Simulation summary

r2SCAN run on MgVB4 in P6/mmm, #191 finished: D_calc = 3.77 g/cm3, E_compound − E_competing phases = 13 meV per atom, cohesive energy = 5.66 eV atom⁻¹, electronic density of states at the Fermi level N(EF) = 0.14 per eV per atom
HSE06 run on AgHg2GaTe4 in I-42m, #121 finished: atomic volume = 33.1 Å³ per atom
r2SCAN run on perovskite lanthanum vanadium trioxide in Pnma, #62 finished: enthalpy of formation = -3.29 eV atom⁻¹
r2SCAN run on GaNb3O9 in Pmma finished: enthalpy of formation = -2.64 eV atom⁻¹